rev-vdW-DF2 run on reaction chd* → cyclo[CH2CHCHCHCHCH]* + H* on Rh(111) precovered with 1.9 acac per nm², 1.57 nm² cell, acac: acetylacetonate, chd: 1,3-cyclohexadiene (remark: this method missed its lab check on clean surfaces' barriers; the clean surface's cell may differ in width; the clean surface's value is doubtful) finished: energy of the transition state less that on the clean surface, both relative to the gas = 0.22 eV
optB88-vdW//rev-vdW-DF2 run on dissociation of adsorbed HCOOH into HCOO* and H* on Ru(10-15) bearing 1.2 2,3-dimethyl-1,3-butadiene per nm², 1.69 nm² cell, dmbd: 2,3-dimethylbutadiene (remark: the same calculation in rev-vdW-DF2 missed its lab check on clean surfaces' barriers; the clean surface's cell may differ in width) finished: energy of the transition state less that on the clean surface, both relative to the gas = -0.04 eV
r2SCAN+rVV10//rev-vdW-DF2 run on reaction Mo(CH2CHCH2)Cp(CO)2* + O* → Mo(CH2CHCH2)Cp(CO)* + CO2* on Mo(110) precovered with 4.6 O per nm², 1.75 nm² cell (remark: the same calculation in rev-vdW-DF2 missed its lab check on clean surfaces' barriers; the barrier may be too high, as the path starts above the reactants' lowest state; the clean surface's cell may differ in width) finished: energy of the transition state less that on the clean surface, both relative to the gas = 1.26 eV
RPBE//rev-vdW-DF2 run on formation of 2 NH₂* from N₂H₄* on Ir(211) with acac preadsorbed at an areal density of 1.6 nm⁻², 1.82 nm² cell, acac: acetylacetonate (remark: the layer has a lower arrangement that the search missed; the layer rearranges into a higher form than its reference, and a lower one may exist; the search may have missed a lower arrangement of the layer; the clean surface's cell may differ in width) finished: energy of the transition state less that on the clean surface, both relative to the gas = -0.12 eV